Calculated properties

The initial uptake of HfI4 after the inhibitor acetylacetone (enol) (100 Pa; a full layer wherever it stays) on clean (111) surface of copper in comparison with amorphous HfO2 bearing 6.7 OH per square nanometer (precursor pressure of 10 Pa) was studied in transition-state theory on rev-vdW-DF2//r²SCAN+rVV10 (no better than guessing on published processes) (remark: this method missed its lab check on sticking probabilities; first steps on ideal surfaces, not a film's selectivity; one patch of a glass that a learned potential made; this approach missed its lab check on selectivity; uptake on Cu(111) is rough; uptake on HfO2 is rough), where its log10 of the uptake rate on Cu(111) over that on HfO2 (150 °C) equals 13.3 and its log10 of the uptake rate on Cu(111) over that on HfO2 (250 °C) equals 11.8.